Calculations on LiBiO3 [R-3c] with DFT-LDA (remark: doubtful: it includes the strain energy of another functional's geometry) yield an energy of formation of -1.49 eV per atom.
Calculations on Cd2ZnSe3 [P3m1] (+1.5% biaxial strain in the (11-20) plane) with GGA-PBEsol yield a mean electron mass of 0.06 electron masses.
Calculations on MgS [P63mc] with GGA-PBE yield a lowest optical phonon at the zone centre (negative if imaginary) of 45.24 cm⁻¹, a mean electronic relative permittivity of 4.021, a long-wavelength refractive index (mean over directions) of 2.005 and a birefringence (extraordinary less ordinary index) of 0.007. Experimentally, MgS (B1, Fm-3m) has a refractive index of 2.271 (at 589 nm). Experimentally, MgS (rock salt, Fm-3m) has an electronic permittivity of 5.1.
With GGA-PBE, we obtain for Pb2ZrTiO6 [Pmm2] a density of 7.521 g/cm³, a mean distance to the nearest neighbour of 2.044 Å, a lattice constant a of 4.035 Å, a lattice constant b of 7.987 Å, a lattice constant c of 4.450 Å and a mean distance from the Zr site to its 6 nearest neighbours of 2.138 Å.
With DFT-LDA, we obtain for In2GeGa2Te5 [R3m] (remark: doubtful: it includes the strain energy of another functional's geometry) an energy of formation of -0.21 eV per atom.
Calculations on B2 MgLa [Pm-3m] with GGA-PBE yield a density of states within about 0.2 eV of the Fermi level of 1.075 states/eV per atom and a mean Fermi velocity of 3.460 10⁵ m/s.
With PW91, we obtain for ε-TaN [P-62m] a density of states at the Fermi level of 0.090 states/eV per atom.
With SevenNet-0 (machine-learned potential), we obtain for Zr3NbN4 [Pm-3m] a volume of 12.1 Å³ per atom.
Calculations on PdNi3Ge2Si2 [Pm] with MACE-MPA-0 (machine-learned potential) (remark: without LO-TO splitting) yield a top optical phonon of 339 cm⁻¹.
Calculations on Hg2SnS2Te [Imm2] with LAK yield a density of states within about 0.2 eV of the Fermi level of 0.293 states/eV per atom.
With GGA-PBE, we obtain for RbLiTa2O6 [Amm2] a density of 6.969 g/cm³, a mean distance to the nearest neighbour of 2.022 Å, a lattice constant a of 7.974 Å, a lattice constant b of 5.677 Å, a lattice constant c of 5.793 Å and a mean distance from the Rb site to its 7 nearest neighbours of 2.847 Å.
With GGA-PBEsol, we obtain for 312 MAX phase Ti3C2Ge a density of states within about 0.4 eV of the Fermi level of 0.307 states/eV per atom.